First-principles data

According to DFT (LDA), rhombohedral SnLa8Sb3Te4 (#166) has a density of states within about 0.4 eV of the Fermi level of 0.378 states/eV per atom.
At the DFT (r2SCAN) level, a zinc dopant on a silver site in cubic AgPt4La (#216) (1 in 8) shows a density of states within about 0.4 eV of the Fermi level of 0.530 states/eV per atom.
According to DFT (PBEsol), a barium dopant on a potassium site (8-fold site) in tetragonal ZnK3F6 (#87) (1 in 9) has a density of states within about 0.4 eV of the Fermi level of 0.557 states/eV per atom.
At the DFT (PBEsol) level, monoclinic Co2Fe8Si (#12) shows a density of states within about 0.4 eV of the Fermi level of 0.865 states/eV per atom, a spin polarisation near the Fermi level of -6.32 % and a largest spin moment on one atom of 2.488 μB.
At the hybrid DFT (HSE06) level, a tungsten dopant on a niobium site (next to 2 Au and 12 Nb) in tetragonal Au2Nb3 (#139) (3.7% W) shows a density of states within about 0.4 eV of the Fermi level of 0.490 states/eV per atom.
At the hybrid DFT (HSE06) level, a platinum dopant on a palladium site (next to 2 Co, 5 Ni and 5 Pd) in monoclinic Ni3Pd3Co2 (#8) (1 in 9) shows a density of states within about 0.4 eV of the Fermi level of 0.287 states/eV per atom, a spin polarisation near the Fermi level of -26.62 %, a net spin moment of the cell of 25.09 μB and a largest spin moment on one atom of 2.297 μB.
According to DFT (LDA), a carbon dopant on a nitrogen site in hexagonal IrSr3N3 (#176) (1 in 12) has a density of states within about 0.4 eV of the Fermi level of 0.604 states/eV per atom.
According to r2SCAN+SOC, a neutral interstitial hydrogen atom in rhombohedral Sc8C3Se4O (#166) (32-atom cell) has a density of states within about 0.4 eV of the Fermi level of 0.300 states/eV per atom.
According to hybrid DFT (HSE06), a neutral Ga-on-Fe antisite (14-fold site) in Fe8Ga (I4/mmm) (27-atom cell) has a density of states within about 0.4 eV of the Fermi level of 0.353 states/eV per atom, a spin polarisation near the Fermi level of -35.14 %, a net spin moment of the cell of 63.82 μB and a largest spin moment on one atom of 3.025 μB.
At the DFT (PBEsol) level, tetragonal PdSrGe3 (#107) shows a density of states within about 0.4 eV of the Fermi level of 0.327 states/eV per atom.
According to DFT (PBEsol), a magnesium dopant on a silver site in monoclinic Sn2Ag2Au3 (#12) (1 in 8) has a density of states within about 0.4 eV of the Fermi level of 0.307 states/eV per atom.
At the DFT (PBEsol) level, an arsenic dopant on a nitrogen site (site 3 of 3) in rhombohedral VTi4C2N3 (#160) (1 in 12) shows a density of states within about 0.4 eV of the Fermi level of 0.371 states/eV per atom.